With DFT (PBEsol), we obtain for a neutral vacant Ga site (Va_Ga) (site 5 of 6) in Al2AsGa6P7 (No. 156) (48-atom cell, from the pure elements) an E_form of 4.01 eV.

With DFT (PBE), we obtain for a neutral In antisite on the Al site (In_Al) (site 1 of 3) in Al3In2Sb5 (No. 1) (30-atom cell, from the pure elements) (remark: doubtful) an E_form of 0.08 eV.

With DFT-LDA, we obtain for a neutral S-on-Ni antisite in NiCo2S4 (I41/amd) (28-atom cell, from the pure elements) (remark: doubtful: it includes the strain energy of another functional's geometry) an E_form of 2.64 eV.

With DFT (PBEsol), we obtain for a neutral H interstitial in Ti5MoIr6 (Pm) (24-atom cell, from the pure elements) an E_form of -0.15 eV.

Calculations on a neutral vacant Al site (Va_Al) in titanium monoaluminide (TiAl) (No. 187) (36-atom cell, Al-rich) with DFT (PBEsol) yield an E_form of 2.50 eV.

Calculations on a neutral interstitial H atom (H_i) in C2K2Pd (No. 164) (30-atom cell, from the pure elements) with DFT (PBE) yield an E_form of 0.80 eV.

With MACE-MPA-0 (machine-learned potential), we obtain for a neutral Al-on-Ni antisite in Ni2TiAl (Fm-3m) (32-atom cell, from the pure elements) an E_form of 0.96 eV.

With DFT (r2SCAN), we obtain for a neutral vacant N site (Va_N) (next to 1 Nb and 5 Ti) in N4NbTi3 (No. 123) (32-atom cell, from the pure elements) (remark: doubtful: it includes the strain energy of another functional's geometry) an E_form of 2.89 eV.

With MACE-MPA-0 (machine-learned potential), we obtain for a neutral vacant O site (Va_O) in rutile hafnium(IV) oxide (24-atom cell, O-rich) an E_form of 6.24 eV.

Calculations on a neutral Si-on-Ti antisite (site 1 of 2) in Ti5SiN8 (I-4) (28-atom cell, from the pure elements) with DFT (r2SCAN) yield an E_form of 0.75 eV.

With DFT (PBEsol), we obtain for a neutral vacant Si site (Va_Si) (site 1 of 3) in Ge3N8Si3 (No. 6) (28-atom cell, from the pure elements) an E_form of 11.67 eV.

Calculations on a neutral P antisite on the Nb site (P_Nb) in niobium monophosphide (NbP) (No. 109) (36-atom cell, P-rich) with r2SCAN+D3(BJ)-ATM (remark: doubtful) yield an E_form of 2.26 eV.

With DFT (PBE), we obtain for a neutral interstitial H atom (H_i) in Mo6S8Sn (No. 148) (30-atom cell, from the pure elements) an E_form of 0.50 eV.

With DFT (r2SCAN), we obtain for a neutral vacant La site (Va_La) in lanthanum copper oxide (La2CuO4) (No. 64) (28-atom cell, from the pure elements) (remark: doubtful: it includes the strain energy of another functional's geometry) an E_form of 9.49 eV.

Calculations on a neutral vacant Zn site (Va_Zn) in spinel zinc gallium oxide (No. 227) (28-atom cell, from the pure elements) with DFT (r2SCAN) yield an E_form of 6.92 eV.

With DFT (r2SCAN), we obtain for a neutral vacant Ni site (Va_Ni) (8-fold site) in Ni5Y (No. 191) (36-atom cell, Ni-rich) (remark: doubtful: it includes the strain energy of another functional's geometry) an E_form of 1.95 eV.